First-principles data

Crystal  Space group  Case  Theory  Theoretical band gap [eV]  experimental value
SrCaHgP2  Cmc21  -  PBEsol  0.53  -
MgSe<sub>2</sub>Zn  P-4m2, tetragonal  [100]–[001] shear strain: +2.25%  QSGW  3.71  -
CdZr<sub>4</sub>  I4/mmm, tetragonal  -  HSE06  0.00  -
Cd<sub>6</sub>S<sub>7</sub>Zn  R3m, rhombohedral  -  HSE06  2.17  -
AlGa<sub>2</sub>N<sub>4</sub>Sc  P3m1, trigonal  -1.5% equibiaxial strain in (0001)  LDA  2.56  -
GaN  P4<sub>2</sub>/mnm, tetragonal  -  HSE06  3.22  GaN (wurtzite, P63mc): band gap = 3.4 eV (at Γ)
AlGa3Te6  P1  -  HSE06  0.97  -
Ag<sub>2</sub>CdGeSe<sub>2</sub>Te<sub>2</sub>  C2, monoclinic  -0.5% strain applied along the [010] axis  HSE06  0.72  -
CY<sub>2</sub> electride  R-3m, rhombohedral  -0.8% equibiaxial strain in (0001)  HSE06  0.00  unstrained CY2 (R-3m): band gap = 0 eV (metallic, no gap)
TiNbMo2O6  R3  -  LDA  0.00  -
GaLiRh<sub>2</sub>  Fm-3m, cubic  same cell size and shape as LiRh<sub>2</sub>Al  PBEsol+DMFT  0.00  -
CsGaSe<sub>4</sub>Zn<sub>2</sub>  I222, orthorhombic  -  optB86b-vdW+U  1.46  -